Calculated properties

According to DD-RSH-CAM, Ce on a lattice site in germanium has a nearest-neighbour distance d_NN of Ce (neighbour: Ge), charge +1 of 2.80 Å, a distance of the Ce atom from the lattice site, charge +1 of 1.30 Å, a nearest-neighbour distance d_NN of Ce (neighbour: Ge), charge 0 of 2.82 Å, a distance of the Ce atom from the lattice site, charge 0 of 1.29 Å, a nearest-neighbour distance d_NN of Ce (neighbour: Ge), charge -1 of 2.81 Å and a distance of the Ce atom from the lattice site, charge -1 of 1.26 Å.